monolayer GaSe on Al(110) was studied in r2SCAN+rVV10, where its unrelaxed W_sep equals 0.324 J/m^2, its out-of-plane spacing between the 2D layer and the electrode equals 3.04 Å, its work function Φ of the contact equals 4.04 eV and its E_vac(with sheet) − E_vac(without sheet) equals -0.0633 eV.

Within r2SCAN with HSE06 band edges, a Cu3Sc gate electrode on HfO2 (remark: a learned potential made the glass; doubtful) is found to have a p-type barrier height of 4.28 eV.

Within r2SCAN+rVV10, cubic SrCl2(111) grown on trigonal HfS2(0001) is found to have a separation work of 0.173 J/m^2, a minimum interfacial distance of 3.28 Å and an interface dipole of -0.0765 eV.

Within r2SCAN+rVV10 with HSE06 band edges, the cubic K2PtCl6(110)/tetragonal CuInSe2(110) heterojunction is found to have a valence-band edge of K2PtCl6 above that of CuInSe2 of -2.20 eV and a conduction-band edge of K2PtCl6 above that of CuInSe2 of -0.0199 eV.

Fm-3m Ni(100) on P21/m HfS3(001), fit 2 was studied in r2SCAN+rVV10, where its minimum interfacial distance equals 2.15 Å and its interface dipole equals 0.181 eV.

the tetragonal NaMgAs(101)/tetragonal TeO2(100) heterojunction was studied in r2SCAN+rVV10 with HSE06 band edges, where its valence-band edge of NaMgAs above that of TeO2 equals 2.24 eV and its conduction-band edge of NaMgAs above that of TeO2 equals -0.129 eV.

Within HSE06 with r2SCAN's spin-orbit shift, a vertical SnO/HfSSe heterostructure of monolayers is found to have a calculated energy gap of HfSSe of 1.41 eV and a calculated energy gap of SnO of 3.96 eV.

Within r2SCAN+rVV10 with HSE06 band edges, the trigonal HfSe2(0001)/ε-GaSe(0001) heterojunction is found to have a valence-band edge of HfSe2 above that of GaSe of -0.401 eV and a conduction-band edge of HfSe2 above that of GaSe of -1.18 eV.

the Ge/Al0.375Ga0.625As heterojunction on a (110) Ge substrate was studied in HSE06+SOC (remark: this method failed a lab check: barrier for electrons), where its conduction-band edge of Al0.375Ga0.625As above that of Ge equals 0.257 eV.

a solid solution of tungsten in platinum at a temperature of 700 K was studied in r²SCAN, where its ΔE_seg (deepest site) equals -0.300 eV and its misfit volume ΔV equals -0.119 Å³.

the CaZrO3/BaHf0.25Ge0.75O3 heterojunction on a (001) SrSnO3 substrate was studied in a dielectric-dependent hybrid+SOC, where its valence-band edge of CaZrO3 above that of BaHf0.25Ge0.75O3 equals -0.250 eV, its calculated energy gap of CaZrO3 equals 6.10 eV and its calculated energy gap of BaHf0.25Ge0.75O3 equals 3.51 eV.

the rhombohedral NdAlO3(11-20)/cubic InP(110) heterojunction was studied in r2SCAN+rVV10 with HSE06 band edges (remark: 4f levels left out), where its valence-band edge of NdAlO3 above that of InP equals -2.72 eV and its conduction-band edge of NdAlO3 above that of InP equals 1.57 eV.

a LuTa gate electrode on HfO2 was studied in r²SCAN (remark: a learned potential made the glass), where its metal work function after separation from the dielectric equals 3.03 eV and its rigid work of separation equals 3.73 J/m^2.

a face-centered cubic Al(111) contact to hexagonal LaSeF(0001) was studied in r2SCAN+rVV10 with HSE06 band edges (remark: this method failed a lab check: a barrier's change between two metals on one substrate), where its n-type barrier height equals -0.0387 eV and its p-type barrier height equals 2.49 eV.

Within r2SCAN+rVV10 with HSE06 band edges, the orthorhombic PtO2(010)/hexagonal MoTe2(0001) heterojunction is found to have a valence-band edge of PtO2 above that of MoTe2 of -1.04 eV and a conduction-band edge of PtO2 above that of MoTe2 of -0.133 eV.

hexagonal Mg(10-10) grown on zinc-blende BN(110) was studied in r2SCAN+rVV10, where its minimum interfacial distance equals 2.11 Å and its interface dipole equals -0.907 eV.

rhombohedral Sb2Te3(0001) grown on zircon-type CaCrO4(100) was studied in r2SCAN+rVV10, where its separation work equals 0.305 J/m^2, its minimum interfacial distance equals 3.08 Å and its interface dipole equals -0.576 eV.

I41/amd YSi2(001) on R-3m RbLuO2(0001) was studied in r2SCAN+rVV10 (remark: this method failed a lab check: work of separation), where its separation work equals 0.399 J/m^2.

cubic CoO(100) grown on layered hexagonal MgMoN2(10-12) was studied in r2SCAN+rVV10, where its separation work equals 1.90 J/m^2, its minimum interfacial distance equals 2.05 Å and its interface dipole equals -0.935 eV.

face-centered cubic Pd(111) grown on tetragonal ZnF2(101) was studied in r2SCAN+rVV10 (remark: this method failed a lab check: work of separation), where its separation work equals 0.847 J/m^2.

the cubic CsPbF3(110)/cubic Ge(110) heterojunction was studied in r2SCAN+rVV10 with HSE06 band edges, where its valence-band edge of CsPbF3 above that of Ge equals -1.47 eV and its conduction-band edge of CsPbF3 above that of Ge equals 0.617 eV.

Within r2SCAN+rVV10, hexagonal Zr(0001) grown on α-Li2O(111), lattice match 2 (remark: this method failed a lab check: work of separation) is found to have a separation work of 0.758 J/m^2.

Within r2SCAN+rVV10 with HSE06 band edges, a TaN(10-10) (P-6m2) contact to cubic Bi4Si3O12(110) (remark: this method failed a lab check: a barrier's change between two metals on one substrate) is found to have an n-type barrier height of 1.69 eV and a p-type barrier height of 3.14 eV.

Sr on a GaP(100) substrate was studied in r2SCAN with HSE06 band edges (remark: this method failed a lab check: a barrier's change between two contacts on one III–V crystal; this method failed a lab check: a barrier's change between two nitrides or other such compounds on Si or Ge), where its n-type barrier height equals 1.34 eV and its p-type barrier height equals 0.897 eV.

Within r2SCAN+rVV10 with HSE06 band edges, a body-centered cubic Mo(110) contact to orthorhombic Si2N2O(110) (remark: this method failed a lab check: a barrier's change between two metals on one substrate) is found to have an n-type barrier height of 3.62 eV and a p-type barrier height of 3.03 eV.

cubic Na2S(111) grown on orthorhombic Sb2S3(100) was studied in r2SCAN+rVV10, where its separation work equals 0.272 J/m^2, its minimum interfacial distance equals 2.74 Å and its interface dipole equals -1.33 eV.

P42/mnm SnO2(110) on P41212 TeO2(101) was studied in r2SCAN+rVV10, where its separation work equals 0.786 J/m^2, its minimum interfacial distance equals 2.05 Å and its interface dipole equals 0.912 eV.

a Re(10-10) contact to Bi2Te3 monolayer was studied in r2SCAN+rVV10 (remark: the sheet didn't stay whole), where its unrelaxed W_sep equals 3.43 J/m^2, its out-of-plane spacing between the 2D layer and the electrode equals 1.91 Å, its work function Φ of the contact equals 4.84 eV and its E_vac(with sheet) − E_vac(without sheet) equals -0.270 eV.

Within r2SCAN with HSE06 band edges, V3Si on a Cd2SeTe(001) substrate (remark: this method failed a lab check: a barrier's change between two contacts on one III–V crystal; this method failed a lab check: a barrier's change between two nitrides or other such compounds on Si or Ge) is found to have an n-type barrier height of -0.141 eV and a p-type barrier height of 1.24 eV.

Within r2SCAN+rVV10, Pmc21 AlGaN2(010) [wurtzite (10-10)] on P63/mmc MoTe2(0001) is found to have a separation work of 0.480 J/m^2, a minimum interfacial distance of 3.35 Å and an interface dipole of 0.186 eV.

Within r2SCAN+rVV10 with HSE06 band edges, a face-centered cubic Pb(100) contact to tetragonal CaHCl(001) (remark: this method failed a lab check: a barrier's change between two metals on one substrate) is found to have an n-type barrier height of 1.33 eV and a p-type barrier height of 3.59 eV.

Within r2SCAN+rVV10, hexagonal AuSn(10-10) grown on tetragonal ZnGeAs2(101) (remark: this method failed a lab check: work of separation) is found to have a separation work of 1.06 J/m^2.